Calculated properties

S1 Te5 Zr3 in P3m1 / r²SCAN+rVV10 / lowest optical phonon at the zone centre (negative if imaginary): 19.97 cm⁻¹
Cu1 In1 Ti1 in P6<sub>3</sub>/mmc / DFT (PBEsol) / lowest optical phonon at the zone centre (negative if imaginary): 77.52 cm⁻¹ / resistivity from phonons at 300 K (in the basal plane): 82.08 μΩ cm / resistivity from phonons at 300 K (along c): 15.26 μΩ cm / electron-phonon coupling constant λ: 0.454 / electrons' mean free path at 300 K: 3.201 nm